## F⁻ attack on GeF3-H in water with cleavage of the Ge–H bond, associative pathway, second alternative to the lowest one located, 3 additional explicit waters, etchant concentration 1 mol/L
ωB97M-V/C-PCM//B3LYP-D4 results
remark: this method missed its lab check; rough, as a constrained structure stands in for a saddle; ωB97M-V's barriers for Ge and SiGe are far above those from measured etch rates
Gibbs energy barrier at 25 °C (largest rise from the reactants or any minimum reached first): 97.5 kJ/mol

## HF-promoted Si–N hydrolysis of the silicon nitride model cluster Si(NHSiH3)2F-NHSiH3 in water, 3 additional explicit water molecules, 1 M etchant, associative pathway, not the lowest path found
LC-ωPBE-D3(BJ)/SMD//B3LYP-D4 results
remark: this method missed its lab check; ωB97M-V's Si-N barriers are far below those from measured etch rates
Gibbs energy barrier at 25 °C (largest rise from the reactants or any minimum reached first): 61.6 kJ/mol

## reaction of the OH⁻ anion with Ga(OH)2(H2O)–PH2 (model compound for GaP) that cleaves the Ga–P linkage in water, 1 further explicit water, etchant at 1 mol/L, an alternative to the lowest path found, hydrolysis
ωB97M-V/C-PCM//B3LYP-D4 results
remark: this method missed its lab check; the metal has fewer neighbors than in many solids, so may react far more easily than its film; the metal may hold too few waters; with so few waters the separated reactants lie too high, so the etchant seems too reactive; ωB97M-V's barriers on metals are below measured ones
Gibbs energy barrier at 25 °C (largest rise from the reactants or any minimum reached first): 126.7 kJ/mol

## hydrolytic ring opening of the silicon nitride model cluster Si(NH2)2NH(SiH2NH) at the Si–N bond of Si(NH2)2-NH with H3PO4 assistance in aqueous solution, 3 additional explicit H₂O, etchant at 1 mol L⁻¹, associative reaction path
ωB97M-V/C-PCM//B3LYP-D4 results
remark: this method missed its lab check; probably overstates the barrier, as another protonated group would leave first; another path, with a much lower barrier, may be taken instead; ωB97M-V's Si-N barriers are far below those from measured etch rates
Gibbs energy barrier at 25 °C (largest rise from the reactants or any minimum reached first): 98.8 kJ/mol
log10 of the Eyring rate per bond in s⁻¹ (25 °C, 1 mol/L of etchant): -4.5

## Ga–P oxidation by H2O2(aq) in GaP modeled as the Ga(OH)2(H2O)-PH2 cluster, 3 additional explicit water molecules, 1 M etchant, stepwise oxidation, alternative to the lowest pathway found
DLPNO-CCSD(T)/CBS//B3LYP-D4 plus ωB97M-V/SMD solvation results
remark: this method missed its lab check; the metal has fewer neighbors than in many solids, so may react far more easily than its film; the metal may hold too few waters; ωB97M-V's barriers on metals are below measured ones
Gibbs energy barrier at 25 °C (largest rise from the reactants or any minimum reached first): 98.3 kJ/mol

## aqueous-phase silicon–oxygen bond cleavage by F⁻ in hydrogen silsesquioxane modeled as the SiH2(OH)–OSiH3 cluster, 3 additional explicit H₂O, etchant at 1 mol L⁻¹, associative reaction path
r²SCAN-D4/SMD//B3LYP-D4 results
remark: this method missed its lab check; rough, as its top isn't a saddle
Gibbs energy barrier at 25 °C (largest rise from the reactants or any minimum reached first): 49.6 kJ/mol
log10 of the Eyring rate per bond in s⁻¹ (25 °C, 1 mol/L of etchant): 4.1

## aqueous-phase scission of the silicon–germanium bond in SiH2(OH)-GeH3 (a molecular model for SiGe) by the F⁻ ion, 3 additional explicit H₂O, etchant at 1 mol L⁻¹, associative reaction path
DLPNO-CCSD(T)/CBS//B3LYP-D4 plus ωB97M-V/SMD solvation results
remark: this method missed its lab check; rough, as its top isn't a saddle; ωB97M-V's barriers for Ge and SiGe are far above those from measured etch rates
Gibbs energy barrier at 25 °C (largest rise from the reactants or any minimum reached first): 51.4 kJ/mol
log10 of the Eyring rate per bond in s⁻¹ (25 °C, 1 mol/L of etchant): 3.8

## aqueous cleavage of the Ge-O bond of GeH(GeH3)2-OH (a cluster model of germanium) by H2O2 (keeping its O-O bond), 3 additional explicit H₂O, etchant at 1 mol L⁻¹, associative reaction path
PBE0-D3(BJ)/SMD//B3LYP-D4 results
remark: this method missed its lab check
Gibbs energy barrier at 25 °C (largest rise from the reactants or any minimum reached first): 92.4 kJ/mol
log10 of the Eyring rate per bond in s⁻¹ (25 °C, 1 mol/L of etchant): -3.4